First-principles data

With transition-state theory on ωB97M-V//r2SCAN+rVV10, we obtain for the reaction Cl* + H* → HCl(g) (recombinative desorption) with one atom from each of two neighbouring top atoms that aren't dimerised (SiH-Cl and SiH-H) on otherwise H-covered Si (001)-2×1 surface with −1.5% in-plane lattice strain (surface supercell of 2.29 nm²) (remark: r2SCAN+rVV10 missed its lab check on barriers; a lower path may exist) a lg(k/s⁻¹) at 400 °C of -4.1, a lg(k/s⁻¹) at 600 °C of -0.1, a lg(k/s⁻¹) at 800 °C of 2.3 and a lg(k/s⁻¹) at 1000 °C of 4.0.
With transition-state theory on rev-vdW-DF2//r2SCAN+rVV10, we obtain for the reaction Hf(OtBu)4 → Hf(OtBu)3* + OtBu* (Hf(OtBu)4 = tetrakis(tert-butoxo)hafnium) on a-MoO3 with 4.1 OH/nm² (Mo native oxide model) (lateral cell area 1.46 nm², under 10 Pa of gas) (remark: this method missed its lab check on sticking probabilities; crowded by its periodic images; from a constrained structure, not a true saddle; one patch of a glass that a learned potential made; the product can fall back, so it assumes a further step that takes 1 s; with estimated vibrations) a log10 of the net rate per site in s⁻¹ at 150 °C, ignoring competing reactions of 0.9, a log10 of the net rate per site in s⁻¹ at 250 °C, ignoring competing reactions of -2.6, a log10 of the net rate per site in s⁻¹ at 350 °C, ignoring competing reactions of -5.0 and a log10 of the net rate per site in s⁻¹ at 450 °C, ignoring competing reactions of -6.7.
With transition-state theory on rev-vdW-DF2//r2SCAN+rVV10, we obtain for the reaction O-InMe(dmp)* + H2O → O-In(OH)(dmp)* + CH4 (co-reactant's ligand exchange; following O-H* + InMe2(dmp) → O-InMe(dmp)* + CH4; the grafted In is bonded to two O of the surface; dmp = 3-dimethylaminopropyl) on amorphous InGaZnO4 surface with 6.9 OH groups per square nanometer (simulation cell of area 1.16 nm²) (remark: r2SCAN+rVV10 missed its lab check on barriers; one patch of a glass that a learned potential made; the barrier may be largely the molecule's release from another site) a base-10 logarithm of the forward reaction rate constant (s⁻¹) from the adsorbed complex at 300 °C of 2.2 and a base-10 logarithm of the forward reaction rate constant (s⁻¹) from the adsorbed complex at 400 °C of 3.9.
Calculations on single-atom H adsorbate on the mixed Hf+N termination of HfN(100) with r2SCAN+rVV10//rev-vdW-DF2 (remark: the same calculation in rev-vdW-DF2 missed its lab check; the program warned about an electronic state) yield a formation energy E_f with respect to gaseous H2 of -0.57 eV.
With ωB97M-V//ωB97X-D3(BJ), we obtain for the gas-phase dissociative ionization e⁻ + Ta(NtBu)(NH2)2 → Ta(NH2)2⁺ + NtBu + 2 e⁻ (remark: not checked against measurements; a ground state's spin is unsure) a thermodynamic energy threshold E_thr at 0 K of 12.37 eV.
Calculations on Sc_Si-V_Si pair in scandium monosilicide [Cmcm, no. 63] with DFT (PBEsol) (remark: the same calculation in r2SCAN missed its lab check on diffusion in compounds) yield a diffusion barrier along [001] with the lowest metastable state along the pathway as the energy zero of 0.75 eV.
With r2SCAN-D4//ωB97X-D3(BJ), we obtain for the gas-phase dissociative electron attachment e⁻ + SiMe2(OSiH3) → SiMe(OSiH3)⁻ + CH3 (remark: not checked against measurements) a thermodynamic energy threshold E_thr at 0 K of 1.83 eV.
Calculations on Ti replacing W in ditungsten nitride [I4_1/amd, no. 141] with r2SCAN meta-GGA (remark: not checked against measurements; the host's order may not be its lowest; the ideal crystal is unstable in this method) yield a solution energy of Ti relative to bulk Ti and bulk W of -2.70 eV.
Calculations on the gas-phase reaction CoCl2 + SiH4 → CoHCl + SiH3Cl with PBE0-D3(BJ) yield a modulus of the imaginary harmonic frequency of the transition structure of 184 1/cm, a dTS(Si-H), breaking bond of 1.724 Å, a dTS(Co-Cl), breaking bond of 2.246 Å, a d(Co-H) of the forming bond in the transition state of 1.653 Å and a d(Cl-Si) of the forming bond in the transition state of 2.373 Å.
With rev-vdW-DF2//r2SCAN+rVV10, we obtain for the reaction [CH3O3S]* + HfCp(NMe2)3 → NMe2* + [CH3O3S]Hf(C5H5)(NMe2)2 (HfCp(NMe2)3 = (cyclopentadienyl)tris(dimethylamido)hafnium) at a full inhibitor layer of methanesulfonic acid (bound by MeSO3H → CH3SO3* + ½ H2; 5.4 per nm²) on Cu (111), bare (supercell area of 1.48 nm²) (remark: not checked against measurements; a surface atom is drawn up, over an unknown barrier; the reference layer relaxed to a lower form) a reaction energy from the separated reactants to the adsorbed products of -0.06 eV and an overall energy change of reaction from isolated reactants to isolated products of 0.52 eV.
Calculations on CF on fluorinated m-HfO2(-111), surface F density 18.3 × 10¹⁴ cm⁻² (non-dissociative adsorption, θ = 0.76 nm⁻²) with r2SCAN+rVV10 (remark: the surface is metastable, as it has a lower form; at best metastable, as a reacted form is lower in r2SCAN+rVV10; a bond of the surface opens) yield a net Bader charge of the adsorbate of 0.16 e, a shift in the local vacuum level above the surface upon adsorption of -0.14 eV and an adsorbate spin magnetic moment from Hirshfeld partitioning (absolute value) of 0.64 μB.
Calculations on the gas-phase dissociative ionization e⁻ + SbCl2(OMe) → SbCl(OMe) + Cl⁺ + 2 e⁻ with ωB97M-V//ωB97X-D3(BJ) (remark: not checked against measurements) yield a thermodynamic energy threshold E_thr at 0 K of 16.54 eV.
Calculations on the reaction N-AlMe(OiPr)* + H → N-AlMe* + iPrOH (ligand's removal by a hydrogen atom; following N-H* + AlMe2(OiPr) → N-AlMe(OiPr)* + CH4; the grafted Al is bonded to one N and one NH2 of the surface) on NH2- and H-covered AlN(10-10), each outermost Al bearing one NH2 and each outermost N one H (surface supercell of 0.93 nm²) with transition-state theory on rev-vdW-DF2//r2SCAN+rVV10 (remark: not checked against measurements; the products lie above the transition state) yield a base-10 logarithm of the per-site rate (s⁻¹, per free site) of barrier crossing from the gas at 1 Torr and 100 °C of 1.4, a base-10 logarithm of the per-site rate (s⁻¹, per free site) of barrier crossing from the gas at 1 Torr and 200 °C of 2.1, a base-10 logarithm of the per-site rate (s⁻¹, per free site) of barrier crossing from the gas at 1 Torr and 300 °C of 2.5, a base-10 logarithm of the per-site rate (s⁻¹, per free site) of barrier crossing from the gas at 1 Torr and 400 °C of 2.8, a log10 of the surface reaction rate constant in s⁻¹, starting from the adsorbed state, at 100 °C of 5.5 and a log10 of the surface reaction rate constant in s⁻¹, starting from the adsorbed state, at 200 °C of 7.1.
With PBE0-D3(BJ)//ωB97X-D3(BJ), we obtain for the dipolar dissociation (DD) channel e⁻ + SiI4 → I⁻ + [SiI3]⁺ + e⁻ (gas phase) (remark: not checked against measurements) a thermodynamic energy threshold E_thr at 0 K of 7.10 eV.
Calculations on the removal of one surface atom as Al(g) on initially bare Al(111), after adsorbing 1.2 I per nm² (0.83 nm² cell) with r2SCAN+rVV10 (remark: not checked against measurements; an upper bound) yield a lowest-energy removal cost among the sites examined, any ligands taken off the surface of 4.11 eV.
Calculations on As on Si's site next to O on C's site in 4H-SiC [P63mc] (4H polytype, charge +2, spin 1/2, on the hexagonal site of C and the quasi-cubic site of Si, about Cs symmetry, nucleus: O with 3 Si at 1.84 to 1.85 Å, part of the defect, 2.56 Å from the atom with the most spin) with HSE06 hybrid DFT yield a ¹⁷O principal hyperfine coupling constant (smallest in magnitude) of -94.0 MHz, an intermediate-magnitude principal value of the ¹⁷O hyperfine tensor of -94.0 MHz, a principal component of A(¹⁷O) with the largest absolute value of -136 MHz and a core-polarization contribution to the ¹⁷O isotropic hyperfine coupling constant of 10.4 MHz.
Calculations on Ge–H cleavage of Ge(GeH3)F2-H by HF2⁻ (germanium cluster model, aqueous) (3 additional explicit water molecules, 1 M etchant, associative mechanism) with ωB97M-V/C-PCM//B3LYP-D4 (remark: this method missed its lab check; no saddle was found, so a constrained structure stands in for it) yield a free energy of the Ge–F bond-forming transition state TS1 relative to the isolated reactants at 25 °C of 32.1 kJ/mol.
Calculations on a surface Ti atom (bonded to 5 N, and to O of the adsorbate; 0.2 Å above the adsorbate-free surface's top heavy atom) beside intact adsorbed acetone on bare TiN(100) (coverage 0.86 per nm²) with r2SCAN ΔSCF on r2SCAN+rVV10 geometries (remark: its lab check passed, but had no case like this) yield a ΔBE(Ti 2p3/2) vs. the substrate peak of 0.79 eV, a Ti 2p3/2 BE shift from the substrate line (initial-state part only) of 0.62 eV and a core-hole screening contribution to the Ti 2p3/2 BE shift relative to the substrate signal of 0.17 eV.
With rev-vdW-DF2, we obtain for c-CH2CH2CH2CH2CH/Co(0001) (remark: this method missed its lab check) a reaction energy of formation from gaseous CH4 and gaseous H2 of 3.49 eV.
With r2SCAN with semicore states, we obtain for a Zn atom (bonded to 4 O at 1.88 to 2.04 Å) in amorphous mixed oxide of indium, gallium and zinc in the atomic proportions 1:3:6 (defect-free, melt-quenched sample 3) (remark: such values missed their lab check; a learned potential made the glass; the sign means little, as η is near 1) a C_Q(⁶⁷Zn) of -22.0 MHz.
With r2SCAN+rVV10//rev-vdW-DF2, we obtain for the (0001) surface of Ni2Al3 [P-3m1] (outer planes as cut: Ni/Al/Ni/Al at depths of 0.0/0.7/1.4/2.4 Å, axes: 4.0 × 4.0 × 4.9 Å) (remark: not checked against measurements) a WF of 4.71 eV.
With ωB97X-D3(BJ), we obtain for gaseous SnF4(NH3)⁺ (doublet, in loosely held pieces, cation of: amminetetrafluorotin) a Hirshfeld partial charge on tin of 1.04 e, a least positive Hirshfeld charge at a single F center of -0.22 e, a most positive fluorine Hirshfeld atomic charge of -0.21 e, a Hirshfeld spin density on Sn of 0.00 and a per-atom F Hirshfeld spin population of 0.00.
Calculations on the dipolar dissociation (DD) channel e⁻ + NOI → I⁻ + [NO]⁺ + e⁻ (gas phase) with PBE0-D3(BJ)//ωB97X-D3(BJ) (remark: not checked against measurements) yield a thermodynamic energy threshold E_thr at 0 K of 7.34 eV.
With scalar-relativistic r2SCAN, we obtain for a neutral Na atom interacting with a neutral Ti atom in vacuum (energetically lowest electronic state obtained) an E_HOMO at R = 0.4 Å of -4.21 eV, an E_HOMO at R = 0.45 Å of -4.62 eV, an E_HOMO at R = 0.5 Å of -3.74 eV, an E_HOMO at R = 0.6 Å of -2.83 eV, an E_HOMO at R = 0.7 Å of -4.30 eV and an E_HOMO at R = 0.8 Å of -4.23 eV.
With optB88-vdW//rev-vdW-DF2, we obtain for the surface reaction Al(CH2CHCH2)(C2H5)_ads → Al(CH2CHCH2)_ads + C2H5_ads at the Al/Rh-terminated (110) surface of RhAl (remark: this method puts whole depositions too far uphill; a bond is so stretched that an adsorbate may be little more than its pieces) a reaction energy with each species adsorbed separately of 0.48 eV.
Calculations on the elementary step O2* → 2O* on the Rh(111) surface with RPBE//rev-vdW-DF2 yield an Ea from the adsorbed reactant of 0.11 eV and a transition-state energy relative to the gas-phase reactant of -0.81 eV.
Calculations on the gas-phase dissociative ionization e⁻ + WO2(OEt)2 → WO2(OEt)⁺ + OEt + 2 e⁻ with B2GP-PLYP-D3(BJ)//ωB97X-D3(BJ) (remark: not checked against measurements; a structure keeps a stray imaginary mode) yield a thermodynamic energy threshold E_thr at 0 K of 13.14 eV.
With r2SCAN+rVV10//rev-vdW-DF2, we obtain for breakdown of WO(CH3)Cl3 already adsorbed on tungsten (110) into WOCl3* and CH3* (remark: the same calculation in rev-vdW-DF2 missed its lab check; no saddle, as the path falls straight to the products; further bonds break past the saddle) a proposed-path barrier height above the adsorbed initial state of 0.11 eV.
Calculations on a 6-atom Au cluster on bare MgO(100) (lowest form found, unreacted with the surface) with DFT (PBEsol) (remark: the same calculation in r2SCAN+rVV10 missed its lab check; a larger cell may hold a lower, longer shape) yield an Eb/n relative to isolated adatoms (positive = attractive) of 1.42 eV, an energy per atom relative to the bulk metal of 1.14 eV, a binding energy per atom relative to free atoms (positive = bound) of 2.59 eV, an E_4 + E_2 − EN (adsorbed clusters, N the total number of atoms) of 1.52 eV and an E_3 + E_3 − EN (adsorbed clusters, N the total number of atoms) of 2.83 eV.
Calculations on the reaction O-[C4H12NSi]* + AlMe2(OiPr) → O-AlMe(OiPr)* + [C4H12NSi]Me (AlMe2(OiPr) = isopropoxodimethylaluminium) at a full inhibitor layer of bis(dimethylamino)dimethylsilane (bound by SiMe2(NMe2)2 + H* → SiC4H12N* + C2H7N; 2.1 per nm²) on OH-terminated amorphous SiO2 (4.1 OH nm⁻²) (lateral cell area 1.45 nm², under 10 Pa of gas) with transition-state theory on HSE06-D3(BJ)//r2SCAN+rVV10 (remark: not checked against measurements; one patch of a glass that a learned potential made; the slab has a lower form; with estimated vibrations) yield a log10(k/s⁻¹) from the adsorbed state at 250 °C of -7.2.
Calculations on the reaction cyclo[C(CH(CH3)2)CH(O)CHC(CH2)CHCH]* + O* → cyclo[C(C(CH3)2)CH(O)CHC(CH2)CHCH]* + OH* on Ru(0001) with harmonic transition-state theory on r2SCAN+rVV10//rev-vdW-DF2 (remark: the same calculation in rev-vdW-DF2 missed its lab check on barriers) yield a log10 of the forward reaction rate per site in s⁻¹ at unit coverages and 200 °C of -5.1, a log10 of the forward reaction rate per site in s⁻¹ at unit coverages and 300 °C of -1.9, a log10 of the forward reaction rate per site in s⁻¹ at unit coverages and 400 °C of 0.4 and a base-10 logarithm of the per-site reverse rate constant in s⁻¹ at 300 °C and unit coverages of 4.0.
Calculations on an O self-interstitial in baddeleyite (zirconium(IV) oxide) (most stable geometry for each charge state) with HSE06 hybrid DFT (remark: not checked against measurements) yield a ΔV_rel (q = +2, EF = EV) of 4.8 Å3, a relaxation volume of the defect with charge +2, electron chemical potential at the CBM of 3.7 Å3, a ∂E^f/∂ε_biax, (001) plane, tensile ε > 0, q = +2, EF = VBM of -62 meV/% and a rate of change of formation energy with axial tensile strain, stress applied along [100] only, charge +2, electron chemical potential at the valence band maximum of 12 meV/%.